Calculated properties

CdS (space group P3m1), +3% biaxial strain in the (0001) plane, other dimensions held; DFT (PBEsol); average electron effective mass: 0.10 m_e [measured: unstrained CdS (P63mc): electron mass 0.2 m_e (at Γ)]